First-principles data

crystal; symmetry; system; method; remark; result
SiC; F-43m; Al on Si's site at the intrinsic stacking fault on (111), charge -1, relative to its site in the bulk on the polar fault's lower-energy side; HSE06 on r2SCAN geometries (VASP); "not checked against measurements; uncertain by about 0.01 eV from the potential step across the fault"; "site energy at 0.3 Å from the fault center toward the cation face (hexagonal stacking) 0.038 eV; relative defect energy ΔE at a hexagonal (h) site 2.2 Å from the fault mid-plane towards the anion-polar face -0.035 eV"
germanium (Ge); Fd-3m, No. 227; Sb_Ge at the ISF on the (111) plane, defect charge 0, associated carrier present (high-doping regime), vs. its site in the bulk; HSE06 on r2SCAN geometries (VASP); "not checked against measurements; the cell has little or no gap"; "E_site at d = 0.4 Å from the fault center (hexagonal layer) -0.070 eV; E_site at d = 2.9 Å from the fault center (hexagonal layer) -0.047 eV"
gallium arsenide (GaAs); F-43m, No. 216; substitutional C solute on the As site at a coherent (111) twin boundary, rotational twin, -1 charge state, energy zero at its bulk site on the lower-energy side of the polar interface; r2SCAN (VASP); "not checked against measurements; uncertain by about 0.005 eV from the potential step across the fault"; "site energy at 1.2 Å from the fault center toward the cation face (hexagonal stacking) 0.047 eV; site energy E_site in cubic (ABC) stacking at a distance of 2.1 Å from the central plane of the fault in the anion-face direction 0.017 eV; E_seg (cubic stacking, 4.5 Å from the fault midplane toward the cation face) 0.003 eV; site energy E_site in cubic (ABC) stacking at a distance of 5.3 Å from the central plane of the fault in the anion-face direction -0.002 eV"
silicon (Si); Fd-3m, No. 227; interstitial platinum at an intrinsic stacking fault on the (111) plane, 0 charge state, referenced to its preferred site in the bulk; r2SCAN (VASP); not checked against measurements; "E_site at d = 0.0 Å from the fault center (next to 6 Si) -0.425 eV; E_site at d = 1.6 Å from the fault center (next to 6 Si) -0.199 eV; E_site at d = 3.0 Å from the fault center (next to 6 Si) -0.200 eV"